First-principles data

DFT (PBEsol) predicts that Ta2Ir2AlSb [I-42d, no. 122] has a volume of 18.7 Å³/atom.
r2SCAN meta-GGA predicts that YbNiC2 [Amm2, no. 38] has a volume of 11.8 Å³/atom.